[VASP (PBEsol)] ZnTe with Na impurities at 10^16.55 cm⁻³, grown at 450 °C under conditions corresponding to 1 on a scale from anion-poor (0) to anion-rich (1): log10 of the hole concentration in cm⁻³ = 17.80, acceptor ionisation energy = 0.0447 eV
[LDA] orthorhombic NdScTe₃ (Cmcm): heat of formation = -1.38 eV atom⁻¹
[r2SCAN] Rb2PtAs2 (Cmcm): r2SCAN high-frequency relative permittivity = 7.40
[r2SCAN] orthorhombic B₂BaIr (Amm2): density ρ = 7.60 g/cm³, energy relative to competing phases = 285 meV/atom, E_coh per atom = 5.63 eV atom⁻¹, electronic DOS g(EF) = 0.35 per eV per atom